Calculated properties

We ran DD-PBE0 on HSE06 geometries on a copper–nitrogen defect pair (Cu(i)–N(O)) in monoclinic hafnia (P2_1/c, monoclinic) (charge -1, spin 1/2, on the O site with 4 Hf at a mean 2.20 Å, about C1 symmetry, nucleus: O with 4 Hf at 2.11 to 2.29 Å, 2.87 Å from the atom with the most spin) (remark: this charge is never the stable one) and found that its isotropic ¹⁷O hyperfine coupling a is -15.8 MHz, its axial ¹⁷O hyperfine coupling b (A∥ = a + 2b) is -7.80 MHz, its quadrupole coupling eQVzz/h of ¹⁷O is -0.45 MHz and its net spin on the atom (in its Voronoi cell) is 0.069 electrons.